First-principles data

Compound, Space group, System, Method, Theoretical band gap [eV]
KLaSiS4, P21/m, -1% uniaxial strain along [100], HSE06@PBE, 3.84